Simulation summary

Task: estimate the r2SCAN result for Na2CaGeCl6 [R3, #146] (remark: without LO-TO splitting).
Answer: highest optical phonon frequency at Γ 241 cm-1